Computed values

Within transition-state theory on HSE06-D3(BJ)//r2SCAN+rVV10, the reaction FC6H4NH2* → FC6H4NH2 at a full inhibitor layer of FC6H4NH2 (bound by FC6H4NH2 + OH* → C6H5NF* + H2O; 3.3 per nm²) on a-HfO2 slab with 6.7 surface OH per nm² (A = 1.19 nm² per cell) (remark: r2SCAN+rVV10 missed its lab check on layers' densities and losses; one patch of a glass that a learned potential made) is found to have a Arrhenius activation energy of desorption of the gaseous product (250 °C) of 1.30 eV and a log10 of the rate constant of desorption of the gaseous product in s⁻¹ (250 °C) of 5.6.